DFT results

HfF4 (-111) surface, top Hf atom (originally bonded to 6 F) carrying 3 NMe2 (the surface has 3 F fewer), simulation cell with a 1.78 nm² cross-section parallel to the surface; r2SCAN+rVV10 (remark: a state may be metastable); net Bader charge on the Hf atom 2.59 e; net Bader charge of all ligands -1.53 e; displacement of the Hf atom away from the surface 0.10 Å; minimum bond length of the Hf atom to the surface 2.18 Å; number of unbroken bonds between the Hf atom and the surface 3